Calculated properties

Formula & Space group & Case & Theory & Result \\
\hline
RbNiInCl6 & P312 & (11-20) surface, 9.5 Å film & r²SCAN+rVV10 & E_vac − E_CBM 4.95 eV \\
L12 Pt3Ag & - & substitutional Ga on the Pt site (GaPt), doped with 3.7% gallium & LDA & electronic density of states near the Fermi level (within about 0.4 eV) 0.837 states/eV per atom \\
PtPd5(11-20) surface & No. 187 & film 5.4 angstroms in thickness & r2SCAN & electronic density of states near the Fermi level (within about 0.2 eV) 1.994 states/eV per atom \\
BaSn2Te3 & P-1 & (010) surface, 14.0 Å film & HSE12s & calculated energy gap 1.15 eV \\
TiMnPtAl(110) surface & No. 216 & film 6.3 angstroms in thickness & r²SCAN+rVV10 & surface energy σ 1.91 J m⁻² \\
Hf2SSe3 & Pmn21 & sheet, 1 layer & rVV10 & ΔHf -1.28 eV per atom \\
K3F2Br(100) surface & No. 71 & film 12.8 angstroms in thickness & r²SCAN+SOC & calculated energy gap 4.34 eV \\
Si & P21/m & (001) surface, 15.7 Å film, hydrogen-capped & TASK & E_vac − E_CBM 3.56 eV \\